Q: What does DFT-PBEsol give for ThTlInF6 [#174] ((0001) biaxial strain, ε = +3%)?
A: The mean electronic relative permittivity is 3.446 and the long-wavelength refractive index (mean over directions) is 1.856.

Task: estimate the DFT-PBEsol result for Cd2Mg2SeTe3 [#156] (strained +3% in shear between [1-100] and [11-20]) (remark: doubtful).
Answer: mean electronic relative permittivity 6.767 and long-wavelength refractive index (mean over directions) 2.601